Computed values

Crystal  Symmetry  Case  Functional  Remark  Result
reaction CHCCHCHO* + O* → CHCCHCO* + OH* on the Rh(100) surface  -  -  optB88-vdW//rev-vdW-DF2  the same calculation in rev-vdW-DF2 missed its lab check  activation energy relative to the separately adsorbed reactants 1.45 eV
titanium nitride (TiN)  Fm-3m  ordered alloy with oxygen at a site fraction x = 1/8 on the nitrogen sublattice, neutral Ti8N7O cell of symmetry Fm-3m, in tension along [100], other stresses relaxed  PBEsol  -  true tensile stress at 15% strain 30.4 GPa; true tensile stress at 17.5% strain 29.4 GPa
reaction dmap* → CH3N(CH3)CH2C(CH3)O* + H* on Al-terminated NiAl(100)  -  dmap: 1-dimethylamino-2-propoxide  r2SCAN+rVV10//rev-vdW-DF2  not checked against measurements  reaction energy for separately adsorbed reactants and products -0.31 eV
added Ti atom in organosilicate glass (SiCOH), methyl-to-silicon ratio 2:3  -  charge state q = 0, lowest-energy site per supercell, averaged over supercells  r²SCAN  not checked against measurements; the glass is a bond-switching model  incorporation energy with respect to bulk Ti 2.15 eV; E<sub>sol</sub> (ref. free Ti atom) -2.49 eV